With r2SCAN+rVV10, we obtain for the ligand transfer F* + HI → I* + HF, which hands I to a top Hf atom (originally bonded to 5 F and 3 O) on m-HfO2(-111) fluorinated to 18.3 F per nm² (1.31 nm² cell) (remark: the starting site has a lower form; the surface is metastable, as it has a lower form) an I-Hf distance of the newly formed bond in the product of 2.76 Å.